Computed values

formula & space group & case & method & remark & result \\
\hline
Hf$_{2}$NiW$_{3}$ & C2 & 8 GPa & r2SCAN meta-GGA & - & volume 16.3 Å³ per atom \\
C$_{2}$H$_{12}$Ga$_{2}$N$_{2}$ & P2$_{1}$/c & 2 GPa & rVV10 & doubtful & hole mass (harmonic mean over directions) 1.809 m_e \\
BrI$_{6}$Na & R-3m & - & PET-OMat-S (machine-learned potential) & - & shear modulus (Hill average) 4.44 GPa; Young's modulus (Hill average) 11.82 GPa; elastic constant C11 16.32 GPa; elastic constant C12 7.22 GPa; elastic constant C13 10.82 GPa; elastic constant C33 14.91 GPa \\
D022 zirconium trialuminide & I4/mmm & - & r2SCAN meta-GGA & - & bulk modulus 110 GPa \\
AsNbPb & P4/nmm & - & HSE06 hybrid DFT & - & volume 20.8 Å³ per atom \\
Cr$_{3}$IrN & Pm-3m & - & DFT (PBEsol) & - & density of states within about 0.2 eV of the Fermi level 1.339 states/eV per atom; shear modulus (Hill average) 185.8 GPa; Young's modulus (Hill average) 468.4 GPa; elastic constant C11 607.2 GPa; elastic constant C12 185.5 GPa; elastic constant C44 170.7 GPa \\
O$_{6}$Sr$_{2}$TiZr & Fm-3m & - & vdW-DF3-opt2 & - & volume 13.1 Å³ per atom \\
FeInRh$_{2}$ & P4/mmm & - & DFT (PBEsol) & - & magnetocrystalline anisotropy per volume (positive for an easy axis) -1.717 MJ/m³; orbital moment of the most magnetic element 0.052 μB; Poisson's ratio (Hill average) 0.393 \\
NaLa2TlTe4 & P2/m & - & r2SCAN meta-GGA & - & computed band gap 1.39 eV \\
CoPt$_{3}$ & P4/mmm & - & DFT (PBEsol) & without LO-TO splitting & top optical phonon 254 cm⁻¹ \\
tellurium(IV) iodide (TeI$_{4}$) & I4$_{1}$/amd & biaxial ε$_{∥}$ = +1.2%, (001) plane & r2SCAN+D4 & - & computed smallest direct gap 2.075 eV \\
Mg$_{6}$W & Fm-3m & - & HSE06 hybrid DFT & - & volume 21.7 Å³ per atom \\